Simulation summary

formula  symmetry  system  functional  magnetic moment of O [μB]
cubic Ni  Fm-3m  adsorbed O* on the (111) facet, (557) vicinal, no reconstruction, 12.0 Å terraces separated by close-packed, square-microfaceted A steps, one O every 7.3 Å along the step direction, bound to 1 terrace Ni midway between steps  GGA-PBEsol  0.5
Co  Fm-3m  O-O pair (interstitial O), 108-site supercell, 4.30 Å apart, sharing no host neighbours, each O beside 6 Co, parallel moments  r²SCAN  0.18